Calculated properties

GGA-PBEsol run on HfZrV4 (F-43m), neutral vanadium-on-zirconium antisite, 24-atom simulation cell, with respect to the elemental phases finished: formation energy E_f = 0.37 eV
r2SCAN+rVV10 run on V2Cr2GaSe8 (Imm2), (110) surface plane, thickness t = 5.0 Å finished: near-Fermi-level density of states (DOS, window half-width ≈ 0.2 eV) = 0.282 states/eV per atom, spin polarization P close to the Fermi level = 100 %, largest local magnetic moment (spin contribution) = 3.032 Bohr magnetons
TASK run on WIr, film, in (110) orientation,, approximately 8 Å thick, with Al on the outermost Ir sites finished: work function Φ = 3.88 eV
r2SCAN+SOC run on HfZrBi (Pnma), bismuth-site magnesium (Mg_Bi), on 1 of 8 sublattice sites finished: near-Fermi-level density of states (DOS, window half-width ≈ 0.4 eV) = 0.840 states/eV per atom
rev-vdW-DF2 run on HfZrI3BrCl2 (P1) (remark: doubtful) finished: near-Fermi-level density of states (DOS, window half-width ≈ 0.4 eV) = 0.559 states/eV per atom, mixing energy relative to HfZrI4Cl2 and HfZrBr4Cl2 in the C2 structure = -0.605 meV atom⁻¹
HSE06 hybrid DFT run on Rh2NiAl (Fm-3m), (110) surface plane, thickness t = 10.4 Å finished: work function Φ = 4.57 eV
r2SCAN+SOC run on LaRh2Si2N (I4/mmm), (100) surface, 6.0 Å film (remark: doubtful: it includes the strain energy of another functional's geometry) finished: γ_surf = 1.92 J m⁻²
HSE06 hybrid DFT run on La3Ni7Cu2 (C2/m) finished: calculated band gap = 0.00 eV